First-principles data

Compound, Case, Theory, Remark, Result
rutile TiO2 with 1 Zr for Ti in 8 formula units, "(110) film clamped to the lattice of RuO2, space group P1, the ideal rutile cell's axes a ≤ b, single domain at 0 K and fixed strain", r²SCAN+rVV10 with PBEsol's Born charges and ε∞, "this method missed its lab check; functionals give different space groups; for one orientation of the dopants; seems to include a switch that may be irreversible; the cell is polar, so this may be a frozen ferroelectric's response; r2SCAN+rVV10 missed a lab check of how strain shifts anatase's soft mode; undoped rutile TiO2 comes out much too soft", "polarization induced by 1 MV/cm (normal to the film, in the softer sense) 31.93 μC/cm²; energy density stored at 1 MV/cm (normal to the film, in the softer sense) 12.85 J/cm³"
the aqueous cleavage of the Si-O bond of Si(OH)3-OSiH3 (a cluster model of SiO2) by HF with H3O⁺, "3 further explicit waters, etchant at 1 mol/L, its parts already together, associative path", ωB97M-V/C-PCM//B3LYP-D4, this method missed its lab check, Gibbs energy of the product complex relative to the separated reactants (25 °C) 13.9 kJ/mol
tantalum at the Σ11 (332)[11̄0] symmetric tilt boundary of body-centered cubic Mo, 1 solute atom per 0.93 nm², r2SCAN, not checked against measurements, free-surface segregation energy from a substitutional site in bulk Mo (negative if bound) (solute left where the cleavage finds it) 0.18 eV
Ta(NH₃)Cl(ads) on nitrogen-terminated ε-TaN(101̄1), -, r²SCAN+rVV10//rev-vdW-DF2, "the same calculation in rev-vdW-DF2 missed its lab check; some starts fell apart, so it may be short-lived", "formation energy (against Ta(s), HCl(g), NH3(g) and H2(g)) -2.90 eV"